| Compound | Space group | Theory | Formation energy [eV per atom] |
|---|---|---|---|
| HfTi₂Te₂Se₄ | C2/c | rev-vdW-DF2 | -1.0 |
| Sc3MnC3 | Cmcm | DFT-PBEsol | -0.5 |